rhodium (Rh) in Fm-3m, No. 225, (111) cleavage through a layer of substitutional Re on Rh sites, 4.0 Re per nm² or 1 per 4 primitive cells of the plane, neutral cell, cut between atomic planes 2.19 Å apart
functional: PBEsol on rescaled r2SCAN geometries
remark: the same calculation in r2SCAN missed its lab check; may be of another magnetic state
change in relaxed cleavage energy per rhenium atom (energy of segregation from the crystal to the cleaved surface, negative means embrittlement): 0.48 eV
relative shift of the relaxed separation work from the pure-crystal value: 6.3 %